Computed values

crystal	theory	areal energy density of the interface [J m-2]
GdSi2 on ZnS(110)	r2SCAN	-0.90
Sn/ZnSe(001) interface	r2SCAN	0.42
Pt5Ga3/ZnO(000-1) interface	r2SCAN	1.01
MoSi2/Si(100) interface, with Se segregation	r2SCAN	1.59
MoIr3/InGaAs2(001) interface	r2SCAN	1.42
RhTe on Si(111)	r2SCAN	-0.64
Ti5Si3/Si(110) interface	r2SCAN	0.70
ScRe2/O-terminated diamond(100) interface	r2SCAN	-4.25